| formula | symmetry | case | functional | remark | ΔEf [eV] |
|---|---|---|---|---|---|
| Al2BGa2P5 | Cm | P_Ga^0 (site 2 of 2), 30 atoms per supercell, pure elements as reference | PBE | - | 2.56 |
| Al2As2GaP | P3m1 | V_As^0 (next to 4 Al), 24 atoms per supercell, pure elements as reference | r2SCAN | doubtful: it includes the strain energy of another functional's geometry | 4.35 |
| Ge3SSeTe | Cm | Ge_Se^0, 24 atoms per supercell, pure elements as reference | PBE | doubtful: it includes the strain energy of another functional's geometry | 1.47 |
| nickel monoaluminide | R-3m | H_i^0, +1.6% biaxial strain in the (0001) plane (cubic {111}), 32-atom supercell, Al-rich conditions | rev-vdW-DF2 | doubtful: it includes the strain energy of another functional's geometry | 0.22 |